Simulation summary

ZrWSn₂Se₄S₄ (C2/m), -0.75% biaxial strain parallel to (100) by DFT-LDA -> energy relative to the unstrained structure 0.575 meV/atom, average in-plane normal stress (+ tensile, − compressive) -0.547 GPa
TiTa₂NbC₄ (P2/m), uniaxially strained by +1.6% along [010] by MACE-MPA-0 (machine-learned potential) -> energy relative to the unstrained structure 4.200 meV/atom, uniaxial normal stress (compression negative) 7.605 GPa
Sn₂GeSi₇ (Imm2), shear strain of +4.5% between the [001] and [100] directions by PET-MAD-S 1.6 (machine-learned potential) -> energy relative to the unstrained structure 7.492 meV/atom, τ 2.369 GPa
rock-salt PbSe (Fm-3m), -0.8% uniaxial strain along [110] by DFT-LDA -> energy relative to the unstrained structure 0.136 meV/atom, uniaxial normal stress (compression negative) -0.323 GPa
Mo₃Cr₃Si₂ (R32), uniaxially strained by -1.5% along [0001] by CHGNet 0.3.0 (machine-learned potential) -> energy relative to the unstrained structure 1.559 meV/atom, uniaxial normal stress (compression negative) -2.570 GPa
Al₂AsSb (C222), ε = -4.5% along [100], all other strain components zero by DFT (PBEsol) -> energy relative to the unstrained structure 15.59 meV/atom, uniaxial normal stress (compression negative) -4.282 GPa
PbSnSeTe (P4/mmm), -1% uniaxial strain along [110] by DFT (PBEsol) -> energy relative to the unstrained structure 1.327 meV/atom, uniaxial normal stress (compression negative) -1.416 GPa
Cd₃SSeTe (Imm2), +1% biaxial strain parallel to (001) by Stillinger-Weber (force field) -> energy relative to the unstrained structure 1.404 meV/atom, average in-plane normal stress (+ tensile, − compressive) 0.777 GPa
zirconium diphosphide (ZrP₂) (Pnma), ε = -1.5% along [010], all other strain components zero by MACE-MPA-0 (machine-learned potential) -> energy relative to the unstrained structure 2.688 meV/atom, uniaxial normal stress (compression negative) -3.579 GPa
Ti₂Ni (Fd3̄m), ε = +2.4% along [001], all other strain components zero by MEAM (force field) -> energy relative to the unstrained structure 4.786 meV/atom, uniaxial normal stress (compression negative) 4.176 GPa
SnSSe (Cc), uniaxially strained by -0.8% along [010] by r2SCAN meta-GGA -> energy relative to the unstrained structure 0.078 meV/atom, uniaxial normal stress (compression negative) -0.052 GPa
AgTe₂Se (I4/mmm), ε = -4.5% along [001], all other strain components zero by WC (remark: doubtful) -> energy relative to the unstrained structure 20.68 meV/atom
TiAlAs (Fdd2), +1.2% biaxial strain parallel to (001) by PET-MAD-S 1.6 (machine-learned potential) -> energy relative to the unstrained structure 3.997 meV/atom, average in-plane normal stress (+ tensile, − compressive) 3.300 GPa
Mg₂TiGeO₆ (R3), uniaxially strained by +0.8% along [0001] by MACE-MPA-0 (machine-learned potential) -> energy relative to the unstrained structure 0.452 meV/atom, uniaxial normal stress (compression negative) 1.758 GPa
Al₂CTe (R3m), shear strain of +3% between the [11̄00] and [0001] directions by DFT (PBE) -> energy relative to the unstrained structure 1.199 meV/atom, τ 0.642 GPa
Sc₆AlInN₈ (P2/m), uniaxially strained by -0.5% along [010] by PET-OMAD-S (machine-learned potential) -> energy relative to the unstrained structure 0.304 meV/atom, uniaxial normal stress (compression negative) -1.791 GPa
Sn₂GeSiO₈ (Pmmm), shear strain of +3% between the [010] and [100] directions by rigid-ion Morse (force field) -> energy relative to the unstrained structure 4.641 meV/atom, τ 4.762 GPa
GeSb2Se2Te2, sheet, +0.75% biaxial strain in its plane by PET-OMAD-S (machine-learned potential) -> energy relative to the unstrained structure 0.521 meV/atom, mean in-plane stress (σ_xx + σ_yy)/2 (negative in compression) 0.540 N/m
GeSi₂ (C2/m), uniaxially strained by +3% along [100] by GFN1-xTB (tight binding) -> energy relative to the unstrained structure 6.316 meV/atom, uniaxial normal stress (compression negative) 2.938 GPa
TiHfSi (P63/mmc), +1.2% biaxial strain in the (0001) plane by DFT (PBEsol) -> energy relative to the unstrained structure 4.679 meV/atom, average in-plane normal stress (+ tensile, − compressive) 3.745 GPa
Ga3AlN4 (P3m1), -0.8% uniaxial strain along [0001] by PET-OMAD-S (machine-learned potential) -> energy relative to the unstrained structure 0.786 meV/atom, uniaxial normal stress (compression negative) -2.739 GPa
SnGeSeTe (Pm), uniaxially strained by -0.8% along [010] by rev-vdW-DF2 -> energy relative to the unstrained structure 0.278 meV/atom, uniaxial normal stress (compression negative) -0.367 GPa
orthorhombic dicalcium silicide, shear strain of +1.8% between the [100] and [010] directions by PET-OMAD-S (machine-learned potential) -> energy relative to the unstrained structure 0.918 meV/atom, τ 0.626 GPa
GdYSi4 (I-4m2), +1.12% shear strain between [001] and [100] by MACE-MPA-0 (machine-learned potential) -> energy relative to the unstrained structure 0.306 meV/atom, τ 0.466 GPa